Computed values

formula  space group  system  method  result
Ga2Ru3Hf(11-20)  P-3m1, #164  top layer Ga2Ru3Hf, then Ga2Ru3Hf  r2SCAN  outward relaxation of surface Hf atoms relative to the slab center -0.01 angstrom; outward relaxation of surface Ga atoms relative to the slab center 0.03 angstrom
HfSi (hafnium monosilicide)  Cmcm, #63  (010) surface, top layer Si, then Hf  r2SCAN  outward relaxation of surface Si atoms relative to the slab center -0.01 angstrom
C9H10AgNO3(001)  P21, #4  top layer H, then H and C  r2SCAN+rVV10  outward relaxation of surface H atoms relative to the slab center 0.15 angstrom
MgCrO4 (magnesium chromate)  C2/m, #12  (010) surface, top layer 2 O (out of 6 O), then Mg, Cr, 4 O (out of 6 O) and Mg2Cr2O4  r2SCAN  outward relaxation of surface O atoms relative to the slab center 0.07 angstrom
Pb5Zr2Ti3O15  Pmm2  (010) surface, ending in half a plane of PbO over ZrO2, PbO and TiO2  r2SCAN  outward relaxation of surface Pb atoms relative to the slab center -0.26 angstrom; outward relaxation of surface O atoms relative to the slab center -0.12 angstrom
Ga2CaAs2(10-14)  R-3m, #166  top layer Ga, then CaAs2  r2SCAN  outward relaxation of surface Ga atoms relative to the slab center -0.54 angstrom
BaPtAuSn2  P4/nmm  (001) surface, ending in half a plane of Au over Sn  r2SCAN  outward relaxation of surface Au atoms relative to the slab center -0.51 angstrom
Sr3Al2N4  Pnna  (001) surface, ending in 2 Sr over Sr  r2SCAN  outward relaxation of surface Sr atoms relative to the slab center -0.07 angstrom
CuZr2(001)  I4/mmm, #139  top layer half a plane of Cu, then Zr  r2SCAN  outward relaxation of surface Cu atoms relative to the slab center -0.16 angstrom
Al4Pt4Sr3(100)  I-43m, #217  top layer 2 Pt, then 2 Al  r2SCAN  outward relaxation of surface Pt atoms relative to the slab center -0.21 angstrom
L12 InMg3(110)  Pm-3m, #221  top layer half a plane of MgIn, then 2 Mg  r2SCAN  outward relaxation of surface Mg atoms relative to the slab center -0.11 angstrom; outward relaxation of surface In atoms relative to the slab center -0.19 angstrom
α-mercury sulfide(10-10)  -  top layer half a plane of S, then Hg  r2SCAN+rVV10  outward relaxation of surface S atoms relative to the slab center 0.08 angstrom
Y3P2Se(0001)  P-3m1, #164  top layer half a plane of Se, then Y  r2SCAN  outward relaxation of surface Se atoms relative to the slab center -0.12 angstrom
CuTiGe(210)  Pnma, #62  top layer Ge, then Ti  r2SCAN  outward relaxation of surface Ge atoms relative to the slab center 0.04 angstrom
Mn3Sn2  Pnma  (001) surface, ending in Sn over 2 Mn  r2SCAN  outward relaxation of surface Sn atoms relative to the slab center 0.15 angstrom
V7O13  P-1  (001) surface, ending in O over V2O, O and O  r2SCAN  outward relaxation of surface O atoms relative to the slab center 0.33 angstrom
MgTaIr2  I4/mmm  (112) surface, ending in MgTaIr2 over MgTaIr2  r2SCAN  outward relaxation of surface Ir atoms relative to the slab center -0.14 angstrom; outward relaxation of surface Ta atoms relative to the slab center -0.15 angstrom; outward relaxation of surface Mg atoms relative to the slab center 0.46 angstrom
Ag2SrGe2(112)  I4/mmm, #139  top layer Ge, then SrAg2  r2SCAN  outward relaxation of surface Ge atoms relative to the slab center 0.16 angstrom
Ga2SeS2(110)  I41md, #109  top layer Ga, then half a plane of S and Se  r2SCAN+rVV10  outward relaxation of surface Ga atoms relative to the slab center -0.56 angstrom
olivine YNaGeO4(101)  -  top layer half a plane of Na, then 3 O  r2SCAN  outward relaxation of surface Na atoms relative to the slab center -0.30 angstrom
antiperovskite SnMn3N(111)  Pm-3m, #221  top layer half a plane of N, then Mn3Sn  r2SCAN  outward relaxation of surface N atoms relative to the slab center -0.31 angstrom
Mo3P (trimolybdenum phosphide)  I-42m, #121  (110) surface, top layer Mo, then 2 Mo  r2SCAN  outward relaxation of surface Mo atoms relative to the slab center -0.38 angstrom
Nd3NaGeS7(10-10)  P63, #173  top layer half a plane of Na, then S  r2SCAN  outward relaxation of surface Na atoms relative to the slab center 0.19 angstrom
AlMg2AgS4(101)  I-42m, #121  top layer half a plane of Ag, then S  r2SCAN  outward relaxation of surface Ag atoms relative to the slab center -0.90 angstrom
KBrO4  Pnma  (001) surface, ending in O over O and K  r2SCAN  outward relaxation of surface O atoms relative to the slab center 0.02 angstrom
Pd4Sc5Si6(100)  Immm, #71  top layer Pd4Sc5Si6, then Pd4Sc5Si6  r2SCAN  outward relaxation of surface Pd atoms relative to the slab center -0.12 angstrom; outward relaxation of surface Si atoms relative to the slab center 0.06 angstrom
Ga2Mg2CaN4(010)  Cm, #8  top layer Ga2Mg2CaN4, then Ga2Mg2CaN4  r2SCAN  outward relaxation of surface Ca atoms relative to the slab center -0.28 angstrom
NiHf2P(10-1)  P21/m, #11  top layer 2 Hf, then NiP  r2SCAN  outward relaxation of surface Hf atoms relative to the slab center -0.14 angstrom
Zn2PtBa2(100)  C2/m, #12  top layer Ba, then Zn, Pt and Zn  r2SCAN  outward relaxation of surface Ba atoms relative to the slab center -0.06 angstrom
ZnCu2SiTe2S2(001)  C2, #5  top layer half a plane of Zn, then Te  r2SCAN  outward relaxation of surface Zn atoms relative to the slab center -1.56 angstrom
SrS2 (strontium disulfide)  I4/mcm, #140  (100) surface, top layer half a plane of Sr, then S  r2SCAN  outward relaxation of surface Sr atoms relative to the slab center -0.36 angstrom
HgCs3Br5(010)  Pnma, #62  top layer Cs, then Br  r2SCAN+rVV10  outward relaxation of surface Cs atoms relative to the slab center -0.34 angstrom